DFT results

At the rev-vdW-DF2 level, clean TaC(100) with adsorbed O3 (intact molecule, surface coverage 0.78 nm^-2) (remark: at best metastable, as a reacted form is lower in r2SCAN+rVV10) shows a shortest interfacial O-Ta bond, adsorbate O to substrate Ta of 1.96 Å.